Compound & Space group & System & Theory & Remark & Result \\
\hline
InGaAl2N4 & P3m1 & +2% (11-20) biaxial strain & PBEsol & - & hole effective mass mh* harmonically averaged over directions 0.665 m₀; E(ε) − E(0) 10.14 meV per atom; mean in-plane stress σ∥ (positive = tensile) 7.026 GPa \\
fluorite CdF2 & Fm-3m & - & PBEsol+SOC & doubtful & hole effective mass mh* harmonically averaged over directions 2.796 m₀ \\
BaSrTi2O6 & Cmmm & lattice fixed to that of BaSrHf2O6 & r2SCAN & doubtful & hole effective mass mh* harmonically averaged over directions 1.308 m₀ \\
TaNbO5 & Pmn21 & -3% (001) biaxial strain & PBEsol & - & hole effective mass mh* harmonically averaged over directions 2.148 m₀; E(ε) − E(0) 27.02 meV per atom; mean in-plane stress σ∥ (positive = tensile) -11.02 GPa \\
Al4Te2SeS & P3m1 & uniaxially strained by +2% along [1-100], zero transverse strain & GLLB-SC & - & hole effective mass mh* harmonically averaged over directions 0.403 m₀ \\
Sc2BiAlO6 & R3 & - & PBE & - & hole effective mass mh* harmonically averaged over directions 2.715 m₀ \\
BaCaTi2O6 & P4/mmm & - & PBE & doubtful & hole effective mass mh* harmonically averaged over directions 1.230 m₀ \\
Ga5AlSb6 & P3m1 & at 6 GPa & r2SCAN & - & hole effective mass mh* harmonically averaged over directions 0.123 m₀ \\
PbCdO2 & P4/nmm & - & PBE & doubtful & hole effective mass mh* harmonically averaged over directions 0.987 m₀ \\
Ag3AsS3 & C2/c & - & mBJ & doubtful & hole effective mass mh* harmonically averaged over directions 1.266 m₀ \\
Hf3SnO8 & Amm2 & - & LDA & - & hole effective mass mh* harmonically averaged over directions 1.401 m₀ \\
PbGeSi2O8 & P3 & - & revTPSS & - & hole effective mass mh* harmonically averaged over directions 3.022 m₀ \\
MgZn5O6 & Cm & +1.6% (001) biaxial strain & PBE & - & hole effective mass mh* harmonically averaged over directions 0.566 m₀; E(ε) − E(0) 3.918 meV per atom; mean in-plane stress σ∥ (positive = tensile) 3.179 GPa \\
Na2Zn2O3 & P21/c & -2.4% biaxial strain in the (100) plane & r2SCAN & - & hole effective mass mh* harmonically averaged over directions 0.798 m₀ \\
Ag2O3 & Fdd2 & -0.5% uniaxial strain along [001] & PBE & - & hole effective mass mh* harmonically averaged over directions 3.120 m₀ \\
In2GaAl3N6 & Cm & -0.8% uniaxial strain along [010] & PBEsol & doubtful & hole effective mass mh* harmonically averaged over directions 0.566 m₀ \\
LaYAl2O6 & Pm & - & PBE & doubtful & hole effective mass mh* harmonically averaged over directions 1.841 m₀ \\
CsRbPdBr5F & Imm2 & - & rSCAN & doubtful & hole effective mass mh* harmonically averaged over directions 1.150 m₀ \\
ScGaAlN3 & P3m1 & +1.8% shear, axes [1-100] and [11-20] & LDA & - & hole effective mass mh* harmonically averaged over directions 0.619 m₀ \\
MgZn3S2Se2 & P3m1 & ε_[1-100] = +1%, uniaxial & optB88-vdW & - & hole effective mass mh* harmonically averaged over directions 0.460 m₀ \\
Ge2N2O & Cmc21 & +1% biaxial strain in the (001) plane & mBJ & doubtful & hole effective mass mh* harmonically averaged over directions 1.826 m₀ \\
LiCa2LaTi4O12 & I4/mmm & at 16 GPa & LDA & doubtful & hole effective mass mh* harmonically averaged over directions 1.866 m₀ \\
NaLaHf2O6 & I-42m & - & PBEsol & - & hole effective mass mh* harmonically averaged over directions 1.143 m₀ \\
Cs2PbSe3 & C2/m & at 3 GPa & PBEsol & doubtful: the gap is so narrow that the bands may be inverted & hole effective mass mh* harmonically averaged over directions 0.515 m₀ \\